DFT results

Calculations on Mg3Ta2NbPt6 [Cmmm] with MS-PBEl yield a density of electronic states g(E) within roughly 0.4 eV on either side of the Fermi level of 0.398 states/eV per atom and an E_mix (ref. MgTaPt2 and MgNbPt2, both P4/mmm) of -1.867 meV per atom.
Calculations on AcClS [No. 216] (+0.5% biaxial strain in the (111) plane) with BEEF-vdW yield a strain energy of 0.262 meV per atom and an avg. in-plane stress (+ = tension) of 0.319 GPa.
Calculations on GeSi2 [Imma] with r2SCAN yield a calculated minimum direct band gap of 1.176 eV.
Calculations on ordered Mg0.5Zn0.5O [No. 156] with PET-MAD-S 1.6 (machine-learned potential) yield a cell volume per atom of 12 Å^3/atom.
With PBEsol, we obtain for Cd5SSeTe3 [R3m] (-0.8% uniaxial strain along [0001]) a cell volume per atom of 31 Å^3/atom.
With r²SCAN+D3(BJ)+SOC, we obtain for Mo3B2 [P4/mbm] a cell volume per atom of 11 Å^3/atom.
Calculations on C2SbSiTi4 [No. 187] with PBEsol+DMFT yield a largest lasting magnetic moment of any d shell in the paramagnetic regime of 0.085 μ_B, a largest instantaneous d-shell moment m_inst of 1.583 μ_B and a mass enhancement factor of 1.110.
With HSE06, we obtain for Ga3In3P4Sb2 [No. 8] a calculated bandgap energy of 0.7 eV.
Calculations on Ru3Zn [No. 187] with RPA@PBEsol (remark: doubtful: it includes the strain energy of another functional's geometry) yield a formation energy of 0.0 eV atom⁻¹.
Calculations on Cd2K2OSe2 [No. 12] (+1.5% biaxial strain in the (010) plane) with PBEsol yield a lowest optical phonon frequency at Γ (imaginary shown as negative) of 60.46 cm-1.
Calculations on CaO3 [Aea2] (+1.5% biaxial strain in the (001) plane, other dimensions held) with PBEsol yield a strain energy of 3.004 meV per atom and an avg. in-plane stress (+ = tension) of 2.600 GPa.
Calculations on CoIrW2 [No. 123] with r²SCAN+SOC yield a calculated bandgap energy of 0.0 eV.
With PBEsol, we obtain for MoP3TaZr [No. 146] (remark: without LO-TO splitting) a highest Γ-point phonon frequency of 400 cm-1.
With PET-MAD-S 1.6+D3(BJ) (machine-learned potential), we obtain for ordered GaP0.5As0.25Sb0.25 [No. 25] an elastic Debye temperature θ_D of 339.1 K.
With r²SCAN+rVV10, we obtain for La2O6PbTi [No. 148] a cell volume per atom of 15 Å^3/atom.
With DD-PBE0, we obtain for GeO6Sc2Zn [No. 146] (+3.6% shear strain between [11-20] and [1-100]) a calculated minimum direct band gap of 5.838 eV.
Calculations on Cd2In2S8Zn3 [No. 22] (-1.2% biaxial strain in the (001) plane) with HSEsol yield a lowest optical phonon frequency at Γ (imaginary shown as negative) of 41.99 cm-1.
With MACE-MPA-0 (machine-learned potential), we obtain for ordered Hf0.5Zr0.5Cu2 [No. 216] a lowest optical phonon frequency at Γ (imaginary shown as negative) of 62.29 cm-1.
With PBEsol, we obtain for SrAuO2 [C2/m] a cell volume per atom of 16 Å^3/atom.
With PBEsol, we obtain for AsCaLaTe [No. 160] (remark: doubtful) a direction-averaged optical dielectric constant of 10.52 and a mean long-wavelength refractive index of 3.244.
Calculations on AlFeLa2O6 [No. 87] (-1.5% biaxial strain in the (001) plane) with HISS (remark: not the ground state; without LO-TO splitting) yield a highest Γ-point phonon frequency of 798 cm-1.
Calculations on LaPt2ScZn [No. 119] (-3% biaxial strain in the (001) plane) with HSE06 yield a calculated bandgap energy of 0.0 eV.
In experiments on P (white, I-43m), the shear modulus is 1.77 GPa and the Young's modulus is 4.61 GPa. With PBEsol, we obtain for A7 P [R-3m] a density of electronic states g(E) within roughly 0.2 eV on either side of the Fermi level of 0.207 states/eV per atom, a mean magnitude of the group velocity on the Fermi surface of 6.567 10⁵ m/s, a Hill shear modulus of 66.91 GPa, a modulus of elasticity (Hill average) of 150.9 GPa, a single-crystal elastic constant C11 of 187.9 GPa and a single-crystal elastic constant C12 of 54.42 GPa.
With AM05, we obtain for AlIrV6 [No. 200] a formation energy of -0.3 eV atom⁻¹.
With PBEsol, we obtain for Ge9Pb [No. 8] a formation energy of 0.1 eV atom⁻¹.
With r²SCANh, we obtain for ordered Ge0.25Sn0.75O2 [No. 47] a calculated bandgap energy of 2.4 eV.
Measurements on GaSb (F-43m) find a thermal conductivity of 36 W/(m K) (1.5e+17 carriers per cm³, 300 K, p-type). Measurements on GaSb (zincblende, F-43m) find a thermal conductivity of 33 W/(m K) (298 K) and a thermal conductivity of 0.35 W/(cm K) (300 K). With PET-OMat-S (machine-learned potential), we obtain for wurtzite GaSb [No. 186] an average κ_L at room temperature of 17.29 W/mK, a lattice contribution to the thermal conductivity normal to the c axis at room temperature of 17.17 W/mK, a c-axis κ_lat at room temperature of 17.51 W/mK and a mean phonon thermal conductivity κ_ph at room temperature, excluding phonon-isotope scattering of 17.57 W/mK.
Calculations on Ag3Cs2H5 [No. 12] with optB88-vdW yield a calculated minimum direct band gap of 1.693 eV.
Calculations on AgLiSe [No. 31] with PBEsol yield a cell volume per atom of 19 Å^3/atom.
Calculations on AgO3Se [No. 11] with PBEsol yield a cell parameter a of 5.216 Å, a cell length b of 7.054 Å, a c lattice constant of 6.744 Å, a density of 6.417 g/cm3, a ⟨d_NN⟩ of 1.883 Å and a cell angle beta (conventional cell) of 101.6 deg.
With r2SCAN, we obtain for GaHfPt2 [No. 194] a lowest optical phonon frequency at Γ (imaginary shown as negative) of 61.85 cm-1.
Calculations on AsBInN [No. 160] (+1.5% shear strain between [1-100] and [0001]) with WC yield a density of electronic states g(E) within roughly 0.2 eV on either side of the Fermi level of 0.036 states/eV per atom, a strain energy of 0.445 meV per atom and a stress in shear of 0.631 GPa.